| compound | symmetry | functional | remark | result |
|---|---|---|---|---|
| K$_{2}$Ag$_{2}$ThS$_{4}$ | C2/m, No. 12 | GGA-PBEsol | - | E$_{form}$ -1.21 eV/atom |
| LaAuO$_{2}$ | P6$_{3}$/mmc, No. 194 | r²SCAN | - | average volume per atom 19.4 Å3/atom |
| Zr$_{3}$Pd$_{2}$PtZn$_{3}$In$_{3}$ | Imm2, No. 44 | BEEF-vdW | - | calculated E$_{g}$ 0.00 eV |
| InAl4Sb5 | Cm | PET-OMat-S+D3(BJ) (machine-learned potential) | without LO-TO splitting | highest-frequency Γ mode without LO–TO splitting 320 1/cm |